silver telluride AgTe5 [No. 63] by r2SCAN+rVV10 (remark: metallic, and in good metals electrons carry most of the heat) → carrier thermal conductivity LσT at room temperature calculated with PBEsol 22 W/(m K), bulk modulus divided by modulus of rigidity 3.95, vl 3.14 km/s, transverse acoustic velocity 1.37 km/s, Debye-averaged speed of sound 1.54 km/s, Debye temperature 149 K, lower limit of lattice thermal conductivity 0.34 W/(m K)
Zr-Co-Ni-Al compound Zr3Co2NiAl3 [No. 189] by r2SCAN meta-GGA → free-carrier plasma energy without interband screening 2.71 eV, lowest principal unscreened plasma frequency 1.90 eV, first (lowest) plasmon energy 16.70 eV, solar energy absorption of an opaque layer 43 %, visible light transmittance of a 10 nm film 16 %, hyperbolic spectral bandwidth Δ(ħω) 0.00 eV